| Compound | Symmetry | System | Theory | Adsorption energy E_ads of CO calculated with the HSE06 hybrid functional [eV] |
|---|---|---|---|---|
| rhombohedral ReCl3 | #166 | (0001) surface | the study of adsorption in HSE06 (starting from r²SCAN+rVV10's structures) | 0.00 |